Simulation summary

r2SCAN meta-GGA gives tetragonal TiTa2Pt (P4_2/mmc, tetragonal) (remark: metallic, and in good metals electrons carry most of the heat) a B/G ratio of 1.88, a P-wave velocity V_P of 5.02 km s⁻¹, a transverse sound velocity of 2.80 km s⁻¹, an average sound velocity of 3.12 km s⁻¹, a T_Debye of 363 K and a lower limit of lattice thermal conductivity of 0.90 W/(m·K).